Computed values

Q: What does r2SCAN with a full core hole give for an O atom (of a hydroxyl; neighbours In at 2.20 Å (which has 5 O), In at 2.21 Å (5 O), In at 2.62 Å (6 O); H at 0.995 Å; 1.0 Å from the defect) at interstitial H (charge +1; as a hydroxyl; nearest metals In at 2.6 Å, In at 2.7 Å, In at 2.8 Å, In at 2.9 Å and In at 3.1 Å) in In₂O₃ with an amorphous structure (remark: such values missed their lab check; a learned potential made the glass)?
A: The change in oxygen K-edge X-ray absorption onset energy from that of the same atom without the defect is 2.15 eV and the O K-edge NEXAFS centroid shift referenced to the same atom without the defect is 1.10 eV.

Task: estimate the r2SCAN with a full core hole result for an O atom (neighbours Ga at 1.84 Å (which has 4 O), Zn at 1.88 Å (3 O), Ga at 1.98 Å (3 O); 3.1 Å from the defect) at an O vacancy (charge 0; the missing O was bonded to 1 Ga and 2 Zn; nearest metals Ga at 1.5 Å, Zn at 1.7 Å, Zn at 2.8 Å, In at 3.1 Å and Ga at 3.6 Å) in amorphous InGaZnO4 of low density (4.75 g/cm³) (remark: such values missed their lab check; a learned potential made the glass).
Answer: change in oxygen K-edge X-ray absorption onset energy from that of the same atom without the defect -1.09 eV and O K-edge NEXAFS centroid shift referenced to the same atom without the defect -0.06 eV